| Formula | Symmetry | System | Theory | Remark | Result | experimental value |
|---|---|---|---|---|---|---|
| MnGe3S2Se2 | Imm2, no. 44 | (001) in-plane biaxial strain of -3% | LDA | - | maximum local spin moment 4.673 Bohr magnetons | - |
| Mn2VSbTe5 | - | sheet | PBEsol | - | unit-cell edge length a 4.015 Å; average nearest-neighbour interatomic distance 2.812 Å; thickness between the outermost atoms 13.44 Å; d_min(Sb–first shell) 2.933 Å; longest Sb bond length in the first coordination shell 3.153 Å | - |
| Au2Cd2O5 | P-3m1, no. 164 | - | LDA | doubtful: it includes the strain energy of another functional's geometry | ΔEf -0.5 eV atom⁻¹ | - |
| Al3Se2S | - | 2D sheet | PBE | - | conduction band minimum below the vacuum level 3.9 eV | - |
| Cs6CdZnBr10 | I-42m | +3% biaxial strain in the (001) plane, other dimensions held | PET-OMAD-S (machine-learned potential) | - | E_strained − E_unstrained 4.390 meV atom⁻¹; average in-plane stress (σxx + σyy)/2 (tensile > 0) 0.559 GPa | - |
| Pd2CoSi6 | I4/mmm, no. 139 | - | PBE | - | bulk elastic modulus 135 GPa | - |
| ordered Ge0.5Si0.5O2 | P312, no. 149 | - | r2SCAN | - | E − E(P63 ordering) -1.270 meV atom⁻¹ | - |
| CsCl-type NiSi | - | - | PBEsol | doubtful: it includes the strain energy of another functional's geometry | ΔEf -0.4 eV atom⁻¹ | NiSi (Pnma): formation enthalpy = -89.6 kJ/mol, or -0.464 eV/atom (298 K) |
| Ta2LiNaO6 | R3, no. 146 | - | MACE-MPA-0 (machine-learned potential) | - | elastic modulus C44 65.38 GPa; VRH Poisson's ratio 0.222; speed of sound (longitudinal, polycrystalline) 5.348 km/s; polycrystalline transverse sound velocity 3.197 km/s; Debye temperature from elastic constants 463.8 K | - |
| AuHf2 | I4/mmm, no. 139 | (001) in-plane biaxial strain of -1.5% | SCAN | - | DOS near EF (about ±0.2 eV) 0.309 states/eV per atom; mean Fermi speed 5.776 10⁵ m/s | - |
| 2H-WS2 | P63/mmc, no. 194 | - | rVV10 | - | elastic modulus C33 59.47 GPa; elastic modulus C44 14.58 GPa; VRH Poisson's ratio 0.234 | - |
| BaCaCd4Sb4 | P2/m | +1.5% uniaxial strain along [010] | PET-OMat-S (machine-learned potential) | - | volume 32 Å³/atom | - |
| HgAgNaO2 | I4mm, no. 107 | P = 2.5 GPa | PBEsol | doubtful | d_min(Hg–first shell) 1.996 Å; longest Hg bond length in the first coordination shell 2.047 Å | - |
| Heusler Co2FeGe | - | - | vdW-DF-cx | doubtful | DOS near EF (about ±0.2 eV) 0.967 states/eV per atom; spin polarization around the Fermi energy -59.04 % | - |
| SnHfO4 | P21/c, no. 14 | - | r2SCAN | - | volume 12 Å³/atom | - |
| Ga2MgS2Se2 | C2, no. 5 | (001) in-plane biaxial strain of +1.5% | PBE | - | me* 0.21 m_e | - |
| Cu2AgIn | F-43m | on the lattice of Li2AgIn | vdW-DF-C09 | - | frequency of the lowest Γ-point optical mode (negative values denote imaginary frequencies) 86.47 cm-1 | - |
| TiC | P63/mmc, no. 194 | - | PBE | - | D(EF) 0.253 states/eV per atom | - |
| Ge4S2SeTe | Pm, no. 6 | (001) in-plane biaxial strain of +2% | LDA | - | volume 22 Å³/atom | - |
| NbTaK2O6 | C2, no. 5 | - | PBE | - | computed energy gap 3.7 eV | KTa0.5Nb0.5O3 (alloy): band gap = 3.6 eV |
| GeHf2O6 | C222 | - | PBE | - | computed minimum vertical band gap 4.486 eV | - |
| HgCd3S2Se2 | Pmm2, no. 25 | (100) in-plane biaxial strain of +0.75% | PBEsol | - | volume 27 Å³/atom | - |
| PtSn3S7Se | R3m, no. 160 | +1% strain along [0001], no Poisson relaxation | PBEsol | doubtful | me* 0.50 m_e | - |
| SnCs4GeBr12 | R-3m, no. 166 | applied [1-100]–[0001] shear of +2.25% | HSE06@PBE | - | computed minimum vertical band gap 2.005 eV | - |
| HfSSe | P3m1, no. 156 | - | PBE+D3(BJ) | - | bulk elastic modulus 38 GPa | - |
| MoSeS | C2/m, no. 12 | (100) in-plane biaxial strain of +2% | r2SCAN+D3(BJ) | - | me* 0.63 m_e | - |
| ordered PbS0.5Te0.5 | C2/m, no. 12 | - | PW91 | - | computed minimum vertical band gap 1.248 eV | - |
| MoNiP2 | P63/mmc, no. 194 | +2.4% strain along [0001], no Poisson relaxation | LDA | - | computed energy gap 0.0 eV | - |
| rock salt SrTe | - | (001) in-plane biaxial strain of +0.8% | LDA | without LO-TO splitting | highest Γ-point phonon frequency 128 cm-1 | - |
| MoO2 | - | 2D sheet, +2% in-plane biaxial strain | r2SCAN | - | E_strained − E_unstrained 18.03 meV atom⁻¹; mean in-plane stress (σxx + σyy)/2 (negative in compression) 6.254 N/m | - |
| NbTi2C2N | I4mm, no. 107 | - | WC | doubtful: it includes the strain energy of another functional's geometry | ΔEf -1.3 eV atom⁻¹ | - |
| FeK2Se2O6 | R-3m, no. 166 | - | PBE+U | - | maximum local spin moment 3.760 Bohr magnetons | - |